Mn₃Al₁₀ (space group P6₃/mmc), substitutional Co on the Mn site (CoMn), 1 in every 6 substituted
functional: hybrid DFT (HSE06)
N(E) within ~0.4 eV of EF: 0.285 states/eV per atom
degree of spin polarisation around EF: -9.16 %
net magnetic moment of the simulation cell (spin only): 11.14 μ_B
largest on-site spin moment: 2.744 μ_B

In₃GaTe₄ (space group Cmmm), neutral In vacancy defect (VIn) (site 1 of 2), 32-atom simulation cell
functional: r2SCAN+SOC
N(E) within ~0.4 eV of EF: 0.368 states/eV per atom

Rh₁₂CoNi₃ (space group P4/mmm), substitutional Ir on the Rh site (IrRh) (site 1 of 5), with 4.17% iridium
functional: DFT (PBEsol)
remark: doubtful
N(E) within ~0.4 eV of EF: 1.478 states/eV per atom

Pd5Sn7 (space group I4mm), In substituting for Sn (site 2 of 3), 1 in 21
functional: HSEsol
N(E) within ~0.4 eV of EF: 0.273 states/eV per atom

TiAuAl2 (space group P4/mmm), neutral Al vacancy, 32-atom cell
functional: optB88-vdW
N(E) within ~0.4 eV of EF: 0.554 states/eV per atom

Fe₆Ga₂Al (space group C2/m), neutral antisite Al on the Ga sublattice (AlGa), 27-atom simulation cell
functional: DFT (r2SCAN)
N(E) within ~0.4 eV of EF: 0.395 states/eV per atom
degree of spin polarisation around EF: -31.62 %
net magnetic moment of the simulation cell (spin only): 45.41 μ_B
largest on-site spin moment: 2.726 μ_B

TiRh3 (space group Pm-3m), Ge substituting for Ti, 1 in 8
functional: DFT (r2SCAN)
N(E) within ~0.4 eV of EF: 0.798 states/eV per atom

TiMoCoAl (space group F-43m), Fe substituting for Mo, 1 in 8
functional: DFT (r2SCAN)
N(E) within ~0.4 eV of EF: 0.631 states/eV per atom
degree of spin polarisation around EF: 1.82 %
net magnetic moment of the simulation cell (spin only): 31 μ_B
largest on-site spin moment: 2.744 μ_B

TaPt (space group Pmma), neutral antisite Pt on the Ta sublattice (PtTa) (site 1 of 2), 24-atom simulation cell
functional: GAM
N(E) within ~0.4 eV of EF: 0.674 states/eV per atom

Zr₂MnZn (space group P4/mmm)
functional: BLYP
N(E) within ~0.4 eV of EF: 0.903 states/eV per atom

Mg₂Sc₃MnS₈ (space group R-3m)
functional: DFT (LDA)
N(E) within ~0.4 eV of EF: 0.164 states/eV per atom
degree of spin polarisation around EF: 78.00 %
largest on-site spin moment: 3.637 μ_B

Sr2IrPt3Ga4 (space group C222), Sn substituting for Ga (site 3 of 3), 1 in 12
functional: hybrid DFT (HSE06)
N(E) within ~0.4 eV of EF: 0.370 states/eV per atom

Pd₅Se₄ (space group P2₁/c), substitutional P on the Se site (PSe) (site 1 of 2), 1 in every 16 substituted
functional: hybrid DFT (HSE06)
N(E) within ~0.4 eV of EF: 0.346 states/eV per atom

La₁₄InAl (space group P4/mmm), neutral antisite In on the La sublattice (InLa) (site 3 of 5), 32-atom simulation cell
functional: DFT (r2SCAN)
N(E) within ~0.4 eV of EF: 1.317 states/eV per atom

Ba₃ScZr₂O₉ (space group P-3m1), neutral O vacancy defect (VO) (next to 2 Zr), 30-atom simulation cell
functional: DFT (PBEsol)
N(E) within ~0.4 eV of EF: 0.000 states/eV per atom

TiNbWAl₅ (space group P4/mmm), substitutional Re on the W site (ReW), 1 in every 4 substituted
functional: hybrid DFT (HSE06)
N(E) within ~0.4 eV of EF: 0.446 states/eV per atom